crystal  space group  case  method  remark  result
gaseous SnCpCl3  -  name: trichloro(cyclopentadienyl)tin  G0W0@ωB97X-D3(BJ)//ωB97X-D3(BJ)  not checked against measurements  vertical ionization energy from occupied level 14 (counted from the HOMO, degenerate levels as one) 23.0 eV; vertical ionization energy from occupied level 15 (counted from the HOMO, degenerate levels as one) 24.8 eV; vertical ionization energy from occupied level 16 (counted from the HOMO, degenerate levels as one) 25.5 eV; vertical ionization energy from occupied level 17 (counted from the HOMO, degenerate levels as one) 27.2 eV
Al3 Pt2  P-3m1, No. 164  suspended (10-10)-oriented film, 1.17 nm in thickness,, 10 atomic layers, both faces Al-terminated, 300 K, current along [0001]  PBEsol + non-self-consistent spin-orbit coupling on rescaled r²SCAN geometries  not checked against measurements  ballistic conductance per unit width G/W 3.34 G₀/nm; ballistic conductance per unit area 0.222 ×10¹⁵ S/m²; ballistic G/A as a fraction of the bulk value 0.730; ratio of electrical conductivity to that of the bulk for a common constant relaxation time 0.548
alpha-quartz silica  P3221, No. 154  N_O–Ge_Si complex, in its lowest form at each charge  DD-r²SCAN  the supercell may bias an open shell's anisotropy; not checked against measurements  formation energy sensitivity to equibiaxial tensile strain in the (001) plane for the defect with charge 0, ∂E_form/∂ε -24 meV/%; dE_f/dε for uniaxial stress ∥ [100] (ε > 0 in tension, q = 0, min. over orientations) -24 meV/%; dE_f/dε for uniaxial stress ∥ [100] (ε > 0 in tension, q = 0, max. over orientations) -3 meV/%
Si on Ga's site with added H near the interface of Si3N4 on the polar faces of GaN  -  0.8 Å into the GaN from interface 1, the Ga face, (0001), of GaN against Si3N4  r2SCAN  one site in one model; its depth differs with its charge; this method missed its lab check  N–H separation at charge state +2 1.040 Å; ν̃_harm(N-H), charge state +2 3077 cm-1; anharmonic ν̃(N–H) stretch, charge state +2 2820 cm-1; harmonic N-D stretch wavenumber at charge state +2 2248 cm-1; anharmonic stretch wavenumber of the N-D bond, charge +2 2113 cm-1
aluminum-doped ZrO2, antipolar orthorhombic phase (Pbca), 12.5% of cation sites doped, 3.12% of oxygen sites vacant as compensation  -  clamped to the polar phase's (001) plane at 0% biaxial strain, in its own lowest orientation, one quasi-random Zr28Al4O62 cell  r²SCAN+rVV10  -  V per cation 32.97 Å³; half the trace of the in-plane stress tensor (tensile positive) 0.8 GPa
N on O's site near the interface of amorphous HfO2 on amorphous InGa3Zn2O8  -  1.5 Å into the amorphous InGa3Zn2O8 from interface 1, at a site bonded to 2 Ga + 1 Hf  HSE06  one site in one model; a nearby site is lower; a lower state of another sort isn't counted; includes a wider rearrangement of the stack; not converged with the cell's size; an unsure charge correction; this method missed its lab check  effective correlation energy U for defect charge q = +2 -0.31 eV
parallel-plate capacitor of wurtzite-type Al0.67Sc0.33N(0001) with both W(110) plates grounded  -  8 cation planes thick, ordered alloy with zigzag chains of the rarer cation, bcc W strained to fit the film, abrupt single-domain model, with 2/3 N added for each outermost cation at its top interface, polarized toward the top interface  RPBE on r²SCAN+rVV10 geometries  the same calculation in HSE06 missed its lab check  electron barrier Φ_e at the interface with negative bound polarization charge 0.79 eV; electron Schottky barrier height with polarization pointing toward the interface 1.81 eV; hole barrier Φ_h at the interface with negative bound polarization charge 2.22 eV; hole Schottky barrier height with polarization pointing toward the interface 1.20 eV
gas-phase reaction TiCl3F + HF → TiCl2F2 + HCl  -  -  PW6B95-D3(BJ)//ωB97X-D3(BJ)  the same calculation in ωB97M-V missed its lab check on transition metals' reaction enthalpies  enthalpy change of the reaction at 298 K -22.9 kJ/mol
initially bare W(110), after adsorbing 10.6 N per nm²  -  reaction N(g) → N(surface), 0.85 nm² cell  RPBE//r²SCAN+rVV10  r2SCAN+rVV10 missed its lab check; a rebuilt layer, which a real surface needn't reach  mean ΔE_rxn from zero up to this coverage -6.24 eV
a-InGaZnO4 surface at a coverage of 6.9 OH/nm²  -  band of the twist of CH2 bonded to C and N (mixed with the rock of CH3 bonded to C; the lower in wavenumber of 2 such; one mode per cell) at the reacting site before the step O-SiH2(NEt2)* + H2O → O-SiH2(OH)* + HNEt2 (earlier: SiH2(NEt2)2 binds at O-H and loses NEt2 as HNEt2), 1.2 nm² cell  r²SCAN+rVV10  one small patch, and a learned potential made the glass  band composition (share of the assigned motion) 78 %
α-aluminum oxide  -  Fe_i center, charge +3, 1 unpaired electron, no free-carrier scattering, 1e20 defects/cm³, averaged over directions  r²SCAN + T-matrix and Boltzmann transport  this method missed its lab check on dopants that give free carriers; the defect's scattering is probably a little low; leaves out scattering by the defect's spin or reorientation  phonon heat conductivity at a temperature of 200 K 46.7 W/mK; phonon heat conductivity at a temperature of 400 K 21.3 W/mK; phonon heat conductivity at a temperature of 600 K 14.7 W/mK
In-Ga-Zn oxide (amorphous, 4:1:1 metal atomic ratio)  -  O atom (bonded to 3 In; 1.81 Å from the defect) at interstitial H (charge -1; as a hydroxyl; nearest metals In at 2.6 Å, In at 2.7 Å, In at 2.7 Å, In at 3.0 Å and In at 3.1 Å)  LAK on r²SCAN geometries  such values missed their lab check; a learned potential made the glass; it may ionize in a larger cell; metals trap two of the electrons, and in HSE06 such forms are almost never as stable as charge +1  nuclear quadrupole coupling constant C_Q of ¹⁷O 3.33 MHz